Q: What does HSE06 give for antisite oxygen on the nitrogen sublattice in sinoite (disilicon dinitride oxide) (charge 0, spin 1/2, about C1 symmetry, nucleus: Si with 1 O at 1.62 Å and 2 N at 1.75 Å, with the most spin) (remark: this charge is never the stable one; the isotropic part lacks core polarization)?
A: The smallest-magnitude principal value of the ²⁹Si hyperfine tensor is -924 MHz, the ²⁹Si hyperfine parameter A2 (principal values ordered by magnitude) is -925 MHz and the silicon-29 hyperfine interaction along the principal axis of strongest coupling is -1105 MHz.

Task: estimate the r2SCAN ΔSCF result for an In atom (neighbours O at 2.06, 2.15, 2.18 and 2.32 Å; H at 1.81 Å; nearest metal Zn at 3.10 Å; 1.81 Å from the defect) at an O vacancy holding one H (charge -1; as H on metal; the missing O was bonded to 3 In; nearest metals In at 1.9 Å, In at 2.2 Å, In at 2.4 Å, In at 2.5 Å and Ga at 3.6 Å) in amorphous In-Ga-Zn-O (In:Ga:Zn = 5:1:6) (remark: not checked against measurements; a learned potential made the glass; it may ionize in a larger cell; metals trap two of the electrons, and in HSE06 such forms are almost never as stable as charge +1; includes a lasting rearrangement of the glass; without the cell's charged background, about 0.2 eV higher per unit of positive charge).
Answer: In 3d XPS binding energy shift vs. the mean over In atoms in the defect-free film 0.24 eV

Q: What does HSE06 give for an O vacancy near the interface of La-doped HfO2/SiO2 on Si(001) (4.8 Å into the amorphous HfO2 from interface 2, the first interface of SiO2 with HfO2, total charge +1, reaction: H in the O vacancy → the vacancy + H on a nearby anion) (remark: one path at one site in one model; not checked against measurements)?
A: The forward barrier height is 2.81 eV.

Q: What does r²SCAN give for an O atom (bonded to 1 In and 2 Zn; 3.54 Å from the defect) at interstitial H (charge +1; as a hydroxyl; nearest metals Zn at 2.5 Å, Zn at 2.6 Å, In at 2.8 Å, Zn at 2.8 Å and Zn at 2.9 Å) in amorphous In-Ga-Zn oxide (In:Ga:Zn = 1:1:2) (remark: such values missed their lab check; a learned potential made the glass)?
A: The NQCC C_Q for ¹⁷O is 5.03 MHz and the electric field gradient asymmetry parameter is 0.39.

Q: What does HISS give for a Ga vacancy with added H near the interface of amorphous Al2O3 on amorphous InGaZnO4 (2.2 Å into the amorphous InGaZnO4 from interface 1) (remark: one site in one model; an unsure charge correction; the passivant doesn't stay bonded at the defect; includes a wider rearrangement of the stack; its depth differs with its charge; not checked against measurements)?
A: The energy released on binding a free H atom, with the defect in charge state -1 both before and after is 3.93 eV, the energy released on binding a free H atom, with the defect in charge state -2 both before and after is 4.90 eV and the binding energy of H relative to a free H atom (positive if bound), Fermi level at the CBM of amorphous InGaZnO₄ is 3.28 eV.

Q: What does LAK on r2SCAN geometries give for a Ga atom (bonded to 4 O; 2.68 Å from the defect) at an O vacancy holding one H (charge +1; as H on metal; the missing O was bonded to 1 In and 3 Ga; nearest metals Ga at 1.8 Å, In at 2.0 Å, Ga at 2.5 Å, Ga at 2.7 Å and Ga at 3.0 Å) in amorphous In-Ga oxide (In:Ga = 1:1) (remark: such values missed their lab check; a learned potential made the glass)?
A: The ⁷¹Ga QCC (C_Q) is 18.9 MHz.

Task: estimate the r2SCAN+rVV10 result for a Cl atom (bonded to 2 Zn of the surface) of reacted HfCl4 (split into Cl3Hf (on F, O and Zn) and Cl (on Zn)) on fluorinated wurtzite ZnO(10-10), with 11.9 F per nm² (coverage 0.75 per nm²) (remark: the surface is metastable, as it has a lower form; other products may be lower).
Answer: shortest Cl(adsorbate)–Zn(surface) bond length 2.26 Å, maximum Cl–Zn bond distance to the substrate 2.30 Å and height above the topmost non-hydrogen atom of the adsorbate-free surface 0.5 Å

Q: What does r²SCAN give for (10-16)[1-210] STGB in hcp Os (remark: not checked against measurements)?
A: The ideal work of separation referenced to relaxed pristine surfaces is 5.23 J m⁻² and the work of cohesion of the perfect crystal across the grain-boundary planes is 7.35 J m⁻².